DFT results

Task: estimate the rev-vdW-DF2 result for BH₃ adsorbed on Ir(211) with an F precoverage of 14.6 nm⁻² (supercell area of 1.09 nm²) (remark: the layer rearranges into a higher form than its reference, and a lower one may exist; the layer has a lower arrangement that the search missed).
Answer: nearest surface Ir distance from adsorbate B 2.15 angstrom, nearest surface Ir distance from adsorbate H 1.67 angstrom and r_max(B–H), adsorbate-internal bonds 1.49 angstrom